Computed values

* interstitial B near the interface of SiO2 on Si3N4, 1.1 Å into the amorphous Si3N4 from interface 2, bonded to 1 N + 2 O at charge +3, bonded to 1 N + 1 O + 1 Si at charge -1: TASK (remark: one site in one model; a metastable level in HSE06; includes a wider rearrangement of the stack; the same calculation in HSE06 missed its lab check) Et − Ev (+1/0), a-Si3N4 2.62 eV